trigonal PtLaAsO6 in P312 by vdW-DF-cx => electron band mass 1.16 m_0